{"compound": "AlB3P4", "system": "atomically thin sheet", "method": "DFT (r2SCAN)", "remark": "doubtful: it includes the strain energy of another functional's geometry", "mixing enthalpy ΔH_mix with respect to BP and AlP in the same 2D structure [meV per atom]": 208.8}